RPBE//rev-vdW-DF2 run on *CH3C(CH2)O → *CH2C(CH2)O + *H over Ru(10-15) finished: activation barrier from the adsorbed reactant = 0.61 eV